Computed values

* reaction Ir(hfac)(CO)2* → Ir(hfac)(CO)* + CO* on Ir(111) precovered with 5.6 CO per nm², 1.61 nm² cell, hfac: hexafluoroacetylacetonate: rev-vdW-DF2 (remark: this method missed its lab check on clean surfaces' barriers) activation barrier from the adsorbed reactant 0.21 eV, energy of the transition state relative to the gas-phase reactant -1.31 eV, energy of the transition state less that on the clean surface, both relative to the gas 1.22 eV